With DFT (r2SCAN), we obtain for Ni5SiAs (P4/mmm, No. 123) a bulk modulus of 201 GPa.
Calculations on Tl3Sr2PaO6 (C2/m, No. 12) with DFT (r2SCAN) yield an electrons per atom (filled shells, Tl 6s) of 1.7, a band centre from the valence band top (filled shells, Tl 6s) of -3.71 eV, an electrons per atom (filled shells, Tl 6p) of 0.8, a band centre from the valence band top (filled shells, Tl 6p) of -2.65 eV, an electrons per atom (filled shells, Pa 6d) of 1.7 and a band centre from the valence band top (filled shells, Pa 6d) of -2.88 eV.
With DFT (r2SCAN), we obtain for CaMoON2 (P1, No. 1) an electron density of states mass of 2.2 m_e, an effective density of conduction states at 300 K of 8.3e+19 per cm³, a distance to the next conduction band of 0.31 eV, a hole mass of 1.2 m_e, a hole density of states mass of 2.3 m_e and an effective density of valence states at 300 K of 9e+19 per cm³.
Calculations on HoRh2Si2 (I4/mmm) with DFT (r2SCAN) (remark: metallic, and in good metals electrons carry most of the heat) yield a bulk over shear modulus of 1.75, a longitudinal sound speed of 5.82 km/s, a transverse sound speed of 3.31 km/s, a mean sound speed of 3.68 km/s, a Debye temperature of 434 K and a minimum lattice thermal conductivity of 1.1 W/(m K).
Calculations on CuPdF5 (P1, No. 1) with r2SCAN+U+rVV10 yield an energy above hull of 101 meV/atom and a density of 5.23 g/cm³.
Calculations on Cu8GeS6 (Pmn21) with DFT (r2SCAN) yield a shear modulus of 24.3 GPa, a Young's modulus of 65.3 GPa, a Poisson ratio of 0.34, a density of 5.40 g/cm³, a hydrostatic bulk modulus of 67.7 GPa and a universal anisotropy index of 0.52. Experiment gives it a density of 5.28 g/cm³ (theoretical density from X-ray cell).
With DFT (r2SCAN), we obtain for NdBN2 (R-3c) a mean electron effective mass of 0.69 m_e.
Calculations on K2MnCl4F2 (C2/m, No. 12) with r2SCAN+U shifted to the HSE06 gap yield a refractive index at long wavelengths of 1.83, an electronic permittivity of 3.34, a refractive index at 589 nm of 1.97, a birefringence at long wavelengths of 0.272, a birefringence at 589 nm of 0.435 and an onset of direct absorption at 1 per μm of 2.44 eV.